First-principles data

Pb5Zr3Ti2O15 [Cm] | r2SCAN meta-GGA | Raman shift Δν̃ of the most intense peak: 550 1/cm | area percentage of the strongest Raman peak: 9 | absolute Raman efficiency of the dominant peak: 210 ×10⁻⁹ per cm per sr | combined scattering efficiency of all Raman-active modes: 2300 ×10⁻⁹ per cm per sr | average electronic contribution to the dielectric constant: 5.87
monoclinic Ca2V3O8 [C2/m] | r2SCAN+U and HSE06 | electronic contribution to the dielectric constant: 4.33 | ionic dielectric constant ε_ion: 16.4 | index of refraction (n): 2.08 | double refraction: 0.389 | reflectance in the transparent region below the gap: 0.123 | clamped-ion polarisability: 19.7 Å³ per formula unit
Ga3SiCN3 [Pm], at 300 K | r2SCAN meta-GGA | cubic anharmonic force as a percentage of the harmonic force at classical thermal displacements: 13 | percentage share of four-phonon interactions in the scattering of heat-conducting phonons: 3 | coherences' conductivity κC as a percentage of total lattice thermal conductivity: 0.00
AgSnVO5 [C2/c], holes | r2SCAN with spin–orbit coupling (remark: The undoped crystal's own electrons and holes change the coefficient by 10 μV/K or more up to 10¹⁸ per cm³ at 900 K, and the second set's often at heavier doping and lower temperature too. Those values hang on the gap, and on giving electrons and holes the same relaxation time. r2SCAN usually makes a gap too narrow. HSE06 gives these bands a gap of 2.76 eV; The holes are so heavy that they may hop rather than move in bands, which the calculation assumes) | Seebeck coefficient at 300 K and a carrier concentration of 1e+18 cm⁻³: 774 uV/K | Seebeck coefficient at 300 K and a carrier concentration of 1e+19 cm⁻³: 576 uV/K | Seebeck coefficient at 300 K and a carrier concentration of 1e+20 cm⁻³: 377 uV/K | Seebeck coefficient at 300 K and a carrier concentration of 1e+21 cm⁻³: 176 uV/K
tetragonal MgHgZn2Se4 [I-42m] | r2SCAN with spin–orbit coupling | σ/τ (undoped, 900 K): 0.00098 ×10¹⁸ per Ω m s
tetragonal ZnBeSe2 [I-42d] | r2SCAN meta-GGA | Raman shift Δν̃ of the most intense peak: 189 1/cm | area percentage of the strongest Raman peak: 38 | absolute Raman efficiency of the dominant peak: 210 ×10⁻⁹ per cm per sr | combined scattering efficiency of all Raman-active modes: 560 ×10⁻⁹ per cm per sr | average electronic contribution to the dielectric constant: 5.99
cubic Ba2CrTaO6 [Fm-3m], temp. 300 K | r2SCAN+U | cubic anharmonic force as a percentage of the harmonic force at classical thermal displacements: 15 | percentage share of four-phonon interactions in the scattering of heat-conducting phonons: 4 | coherences' conductivity κC as a percentage of total lattice thermal conductivity: 3
orthorhombic CaLaAl3O7 [Cmm2], temp. 300 K | r2SCAN meta-GGA | phonon frequency at which cumulative κ_lat reaches 50% of the total: 75 1/cm | phonon frequency at which cumulative κ_lat reaches 90% of the total: 411 1/cm
tetragonal MgAl2GeN4 [I-42m] | r2SCAN meta-GGA (remark: signs depend on the cell's orientation) | piezoelectric charge constant (d14): -2.9 pC/N | piezoelectric charge constant (d36): -4.3 pC/N
tetragonal Sr3SnSe4 [P4/mmm], electrons | r2SCAN with spin–orbit coupling (remark: The undoped crystal's own electrons and holes change the coefficient by 10 μV/K or more up to 10¹⁸ per cm³ at 900 K, and the second set's often at heavier doping and lower temperature too. Those values hang on the gap, and on giving electrons and holes the same relaxation time. r2SCAN usually makes a gap too narrow. HSE06 gives these bands a gap of 0.96 eV) | Seebeck coefficient at 900 K and a carrier concentration of 1e+18 cm⁻³: -344 uV/K | Seebeck coefficient at 900 K and a carrier concentration of 1e+19 cm⁻³: -335 uV/K | Seebeck coefficient at 900 K and a carrier concentration of 1e+20 cm⁻³: -155 uV/K
orthorhombic HgCd3O4 [Pmn21], electrons | r2SCAN with spin–orbit coupling (remark: The undoped crystal's own electrons and holes change the coefficient by 10 μV/K or more up to 10¹⁹ per cm³ at 300 K, up to 10¹⁹ at 600 K and up to 10¹⁹ at 900 K, and the second set's often at heavier doping and lower temperature too. Those values hang on the gap, and on giving electrons and holes the same relaxation time. r2SCAN usually makes a gap too narrow. HSE06 gives these bands a gap of 0.56 eV) | Seebeck coefficient at 300 K and a carrier concentration of 1e+18 cm⁻³: -87 uV/K | Seebeck coefficient at 300 K and a carrier concentration of 1e+19 cm⁻³: -89 uV/K | Seebeck coefficient at 300 K and a carrier concentration of 1e+20 cm⁻³: -30 uV/K
trigonal Ge2Sb2S5 [P-3m1], holes | r2SCAN with spin–orbit coupling (remark: The undoped crystal's own electrons and holes change the coefficient by 10 μV/K or more up to 10²⁰ per cm³ at 300 K, up to 10²⁰ at 600 K and up to 10²¹ at 900 K, and the second set's often at heavier doping and lower temperature too. Those values, of which some even have their sign reversed, hang on the overlap, and on giving electrons and holes the same relaxation time. r2SCAN can close a real gap. HSE06 gives these bands a gap of 0.07 eV) | Seebeck coefficient at 300 K and a carrier concentration of 1e+18 cm⁻³: -18 uV/K | Seebeck coefficient at 300 K and a carrier concentration of 1e+19 cm⁻³: -15 uV/K | Seebeck coefficient at 300 K and a carrier concentration of 1e+20 cm⁻³: 12 uV/K | Seebeck coefficient at 300 K and a carrier concentration of 1e+21 cm⁻³: 24 uV/K
orthorhombic Ga2Al2As2O9 [Pbam], electrons | HSE06 with spin–orbit coupling | maximum power factor divided by relaxation time at 300 K: 4.0 ×10¹⁰ W/(m K² s) | maximum power factor divided by relaxation time at 600 K: 11 ×10¹⁰ W/(m K² s) | maximum power factor divided by relaxation time at 900 K: 19 ×10¹⁰ W/(m K² s)
Rb3BAs2 [C2/c], holes | HSE06 with spin–orbit coupling | Seebeck coefficient at 600 K and a carrier concentration of 1e+18 cm⁻³: 681 uV/K | Seebeck coefficient at 600 K and a carrier concentration of 1e+19 cm⁻³: 483 uV/K | Seebeck coefficient at 600 K and a carrier concentration of 1e+20 cm⁻³: 289 uV/K | Seebeck coefficient at 600 K and a carrier concentration of 1e+21 cm⁻³: 115 uV/K
tetragonal FeAl2O4 [I41/amd], temp. 300 K | r2SCAN+U | cubic anharmonic force as a percentage of the harmonic force at classical thermal displacements: 13 | percentage share of four-phonon interactions in the scattering of heat-conducting phonons: 6 | coherences' conductivity κC as a percentage of total lattice thermal conductivity: 4
tetragonal Na4UO5 [I4/m] | r2SCAN meta-GGA | rms atomic displacement of sodium per Cartesian direction at 0 K: 0.063 Å | rms atomic displacement of uranium per Cartesian direction at 0 K: 0.027 Å | rms atomic displacement of oxygen per Cartesian direction at 0 K: 0.059 Å